First-principles data

[r²SCAN+rVV10] amorphous Ge28As27Te26S19 (remark: a learned potential made the glass): electronic dielectric constant = 12.1, static dielectric constant = 17.6
[r²SCAN+rVV10] amorphous 82.4SiO2·17.6Y2O3 (remark: a learned potential made the glass): electronic dielectric constant = 2.73, static dielectric constant = 8.03
[r²SCAN+rVV10] a-Si0.94B0.06O1.09N0.587 (remark: a learned potential made the glass; the cells have voids): electronic dielectric constant = 2.74, static dielectric constant = 5.29
[r²SCAN+rVV10] a-(SnO2)0.77(GeO2)0.23 (remark: a learned potential made the glass): electronic dielectric constant = 4.13, static dielectric constant = 14.2
[r²SCAN+rVV10] amorphous 32.1Al2O3·50.7SiO2·17.2Y2O3 (remark: a learned potential made the glass): electronic dielectric constant = 2.85, static dielectric constant = 9.01
[r²SCAN+rVV10] amorphous 40.8Al2O3·33.3ZrO2·14.2K2O·11.7B2O3 (remark: a learned potential made the glass): electronic dielectric constant = 2.83, static dielectric constant = 9.52
[r²SCAN+rVV10] amorphous 50.3HfO2·22.7Ta2O5·27GeO2 (remark: a learned potential made the glass): electronic dielectric constant = 3.97, static dielectric constant = 15.5
[r²SCAN+rVV10] a-(ZrO2)0.958(La2O3)0.042 (remark: a learned potential made the glass): electronic dielectric constant = 4.73, static dielectric constant = 24.7
[r²SCAN+rVV10] amorphous 38.7In2O3·29.4Al2O3·18.5SnO2·13.4ZnO (remark: a learned potential made the glass): electronic dielectric constant = 3.80, static dielectric constant = 13.9
[r²SCAN+rVV10] a-As21Se79 (remark: a learned potential made the glass): electronic dielectric constant = 7.70, static dielectric constant = 9.73
[r²SCAN+rVV10] amorphous 52.8Al2O3·32.4B2O3·14.8SiO2 (remark: a learned potential made the glass): electronic dielectric constant = 2.57, static dielectric constant = 6.77
[r²SCAN+rVV10] amorphous 79.5ZrO2·13.3Sc2O3·3.6Al2O3·3.6Nb2O5 (remark: a learned potential made the glass): electronic dielectric constant = 4.57, static dielectric constant = 22.4
[r²SCAN+rVV10] amorphous Sb20Ge16Se64 (remark: a learned potential made the glass): electronic dielectric constant = 7.76, static dielectric constant = 17.5
[r²SCAN+rVV10] a-(SiO2)0.942(P2O5)0.058 (remark: a learned potential made the glass): electronic dielectric constant = 2.20, static dielectric constant = 3.97
[r²SCAN+rVV10] amorphous 49.1Ta2O5·26.3Ga2O3·24.6HfO2 (remark: a learned potential made the glass): electronic dielectric constant = 3.94, static dielectric constant = 15.5
[r²SCAN+rVV10] amorphous 56.2Ta2O5·43.8ZrO2 (remark: a learned potential made the glass): electronic dielectric constant = 4.40, static dielectric constant = 20.9
[r²SCAN+rVV10] amorphous Al38B37Si25 oxide (remark: a learned potential made the glass): electronic dielectric constant = 2.36, static dielectric constant = 5.42
[r²SCAN+rVV10] amorphous 49.2Ga2O3·12.1In2O3·21ZnO·17.7SiO2 (remark: a learned potential made the glass): electronic dielectric constant = 3.53, static dielectric constant = 11.1
[r²SCAN+rVV10] a-(SiO2)0.788(BaO)0.176(B2O3)0.036 (remark: a learned potential made the glass): electronic dielectric constant = 2.34, static dielectric constant = 5.76
[r²SCAN+rVV10] amorphous 53.8B2O3·46.2SiO2 (remark: a learned potential made the glass): electronic dielectric constant = 2.15, static dielectric constant = 3.48
[r²SCAN+rVV10] amorphous Hf85Lu9Sr6 oxynitride with 50% N (remark: a learned potential made the glass): electronic dielectric constant = 5.86, static dielectric constant = 25.3
[r²SCAN+rVV10] a-Si0.67Ca0.33O1.256N0.276 (remark: a learned potential made the glass): electronic dielectric constant = 2.79, static dielectric constant = 7.85
[r²SCAN+rVV10] a-Ga20Ge18Se12S50 (remark: a learned potential made the glass): electronic dielectric constant = 5.54, static dielectric constant = 9.97
[r²SCAN+rVV10] amorphous Hf64Sr22Sc14 oxynitride with 18% N (remark: a learned potential made the glass): electronic dielectric constant = 4.34, static dielectric constant = 19.4
[r²SCAN+rVV10] amorphous 75GeO2·25Ta2O5 (remark: a learned potential made the glass): electronic dielectric constant = 3.32, static dielectric constant = 9.62
[r²SCAN+rVV10] a-Ge32Te33Se35 (remark: a learned potential made the glass): electronic dielectric constant = 9.99, static dielectric constant = 15.7
[r²SCAN+rVV10] amorphous 59.4SiO2·14.3La2O3·26.3ZrO2 (remark: a learned potential made the glass): electronic dielectric constant = 3.23, static dielectric constant = 12.2
[r²SCAN+rVV10] amorphous As30Sb15Ga5Se50 (remark: a learned potential made the glass): electronic dielectric constant = 9.91, static dielectric constant = 19.9
[r²SCAN+rVV10] a-Hf0.85Si0.15O0.8N0.8 (remark: a learned potential made the glass): electronic dielectric constant = 5.66, static dielectric constant = 24.6
[r²SCAN+rVV10] amorphous 52.6PbO·42.1BaO·5.3Bi2O3 (remark: a learned potential made the glass): electronic dielectric constant = 4.54, static dielectric constant = 16.2
[r²SCAN+rVV10] a-Si0.51Al0.49O1.457N0.199 (remark: a learned potential made the glass): electronic dielectric constant = 2.63, static dielectric constant = 6.23
[r²SCAN+rVV10] a-(ZrO2)0.36(SiO2)0.35(HfO2)0.23(TiO2)0.06 (remark: a learned potential made the glass): electronic dielectric constant = 3.65, static dielectric constant = 13.6